Within r²SCAN, a random solid solution of La0.5Sc0.5VO4 (space group #141) is found to have a mean first-shell distance R for La–O pairs of 2.48 Å and a mean first-shell distance R for Sc–O pairs of 2.31 Å.